DFT results

1. wurtzite GaN, pair made of gallium-site germanium and gallium-site manganese, charge +1, spin 2, about C1 symmetry, nucleus: Ga with 4 N at 1.94 to 1.97 Å, 3.18 Å from the atom with the most spin: r2SCAN on HSE06 geometries nuclear quadrupole coupling constant (NQCC) of gallium-69 8.22 MHz, N↑ − N↓ in the atom's Voronoi cell 0.012 electrons
2. beta-Ga2O3 in C2/m, gallium-site strontium, charge +1, spin 1, on the Ga site with 6 O at a mean 2.00 Å, about Cs symmetry, nucleus: Ga with 4 O at 1.82 to 1.87 Å, 2.9 Å from the atom with the most spin, mean of 2 alike: DD-PBE0 on HSE06 geometries (remark: a lower, rearranged state exists) nuclear quadrupole coupling constant (NQCC) of gallium-69 12.7 MHz, N↑ − N↓ in the atom's Voronoi cell -0.006 electrons
3. α-Al2O3, pair made of aluminum-site gallium and the aluminum vacancy, charge -1, spin 1, about C1 symmetry, nucleus: Ga with 6 O at 1.81 to 2.19 Å, part of the defect, 6.56 Å from the atom with the most spin: DD-PBE0 on HSE06 geometries nuclear quadrupole coupling constant (NQCC) of gallium-69 -18.5 MHz, N↑ − N↓ in the atom's Voronoi cell 0.000 electrons
4. 4H-SiC in P63mc, Ga on Si's site next to interstitial H, 4H polytype, charge -1, spin 1/2, on the quasi-cubic site of Si, about Cs symmetry, nucleus: Ga with 4 C at 1.99 to 2.01 Å, part of the defect, 2.42 Å from the atom with the most spin: DD-PBE0 on HSE06 geometries (remark: this charge is never the stable one) nuclear quadrupole coupling constant (NQCC) of gallium-69 -3.55 MHz, N↑ − N↓ in the atom's Voronoi cell 0.009 electrons